Task: estimate the PBE0-D3(BJ)//ωB97X-D3(BJ) result for the gas-phase dissociative ionization e⁻ + ZrH(vinyl)3 → ZrH(vinyl)2 + C2H3⁺ + 2 e⁻ (remark: not checked against measurements).
Answer: thermochemical threshold at 0 K 12.07 eV

Q: What does PBEsol give for the band of the umbrella of CH3 bonded to N (one mode per cell) at the reacting site after the step Ge-H* + Hf(NEtMe)4 → Ge-NEtMe* + HfH(NEtMe)3 on 2×1-reconstructed (100) face of germanium with one hydrogen atom chemisorbed on every dimer atom (1.3 nm² cell) (remark: not checked against measurements; the product may have lower forms; rough, from few k-points)?
A: The per-cell infrared absorption intensity summed over x and y in the surface plane is 11 km/mol.

Task: estimate the HSE06 on r²SCAN geometries result for a Ga atom (bonded to 5 O at 1.86 to 2.11 Å) in amorphous In-Ga oxide (In:Ga = 3:1) (defect-free, quenched sample 5) (remark: such values missed their lab check; a learned potential made the glass).
Answer: quadrupole interaction constant C_Q of the ⁷¹Ga nucleus -12.6 MHz

Q: What does ωB97M-V//ωB97X-D3(BJ) give for the gas-phase protolysis ScCp2Cl + N2H4 → Sc(NH2NH)CpCl + CpH (remark: this method missed its lab check on transition metals' reaction enthalpies)?
A: The enthalpy change of the reaction at 298 K is 52.6 kJ mol⁻¹, the free enthalpy of reaction Δ_rG at 100 °C and 1 bar is 46.7 kJ mol⁻¹, the free enthalpy of reaction Δ_rG at 200 °C and 1 bar is 45.1 kJ mol⁻¹, the free enthalpy of reaction Δ_rG at 300 °C and 1 bar is 43.6 kJ mol⁻¹ and the free enthalpy of reaction Δ_rG at 400 °C and 1 bar is 42.0 kJ mol⁻¹.

Q: What does ωB97X-D3(BJ) give for gaseous Ta(NH2)4F?
A: The magnitude of the dipole moment is 2.87 D.

Q: What does RPBE//r²SCAN+rVV10 give for the removal of one surface atom as InF3(g) on InP(110) slab, initially bare, with F surface coverage of 2.7 atoms per square nanometre (1.47 nm² cell) (remark: not checked against measurements; a rebuilt layer, which a real surface needn't reach; an upper bound)?
A: The lowest removal energy found among the sites, with any ligands supplied by the surface is 4.31 eV.

Q: What does ωB97M-V/C-PCM//B3LYP-D4 give for aqueous cleavage of the Si-O bond in Si(OH)3-OH by H2O with help from H2SO4 (3 further explicit waters, etchant at 1 mol/L, its parts already together, an alternative to the lowest path found, associative path) (remark: this method missed its lab check)?
A: The overall free-energy barrier ΔG‡ (25 °C, largest climb from the reactants or any earlier minimum) is 63.7 kJ mol⁻¹.

Q: What does G0W0@ωB97X-D3(BJ)//ωB97X-D3(BJ) give for gaseous TaCl4(hfac) (name: tetrachloro(hexafluoroacetylacetonato)tantalum) (remark: not checked against measurements)?
A: The ionisation energy of occupied level 1, counted from the highest, degenerate levels grouped is 10.7 eV, the ionisation energy of occupied level 2, counted from the highest, degenerate levels grouped is 11.5 eV, the ionisation energy of occupied level 3, counted from the highest, degenerate levels grouped is 11.7 eV, the ionisation energy of occupied level 4, counted from the highest, degenerate levels grouped is 12.1 eV, the ionisation energy of occupied level 5, counted from the highest, degenerate levels grouped is 12.2 eV and the ionisation energy of occupied level 6, counted from the highest, degenerate levels grouped is 12.7 eV.

Task: estimate the r2SCAN result for P_O in monoclinic hafnium oxide (threefold O site, charge -1, P relaxed off the site).
Answer: smallest eigenvalue of the on-site force-constant matrix of P 9.6 eV/Å², intermediate principal on-site spring constant k_mid of phosphorus 12.4 eV/Å² and on-site spring constant k_max of phosphorus in the direction of greatest stiffness 32.2 eV/Å²

Q: What does LDA give for Sc-doped CaTiO3 perovskite with 1 Sc on Ti sites and 1 interstitial hydrogen per 8 f.u. (lowest arrangement found, stress-free, space group P1, pseudocubic axes a ≤ b ≤ c, single domain at 0 K and fixed strain) (remark: the same calculation in r2SCAN+rVV10 missed its lab check; the cell is polar, so this may be a frozen ferroelectric's response; r2SCAN+rVV10 overestimates undoped CaTiO3's permittivity)?
A: The mean zero-frequency dielectric permittivity ε(0) is 104, the static k-value in the a direction is 133, the static κ along the b axis is 104 and the static k value in the c direction is 74.0.

Q: What does rev-vdW-DF2 give for a 6-atom Ag cluster on β-Si3N4(10-10) with 4.5 NH2 and 4.5 NH per nm² (unreacted with the surface) (remark: the same calculation in r2SCAN+rVV10 missed its lab check; may include a change of the surface itself)?
A: The heaped or upright form energy, taken relative to the flat-lying form is -0.10 eV.

Q: What does HSE06 on r²SCAN geometries give for an O atom (bonded to 3 In and 1 Ga at 2.03 to 2.26 Å) in a-InGaZnO (In:Ga:Zn = 3:1:1) (defect-free, quenched sample 6) (remark: such values missed their lab check; a learned potential made the glass)?
A: The nuclear quadrupole coupling constant C_Q of ¹⁷O is -1.37 MHz.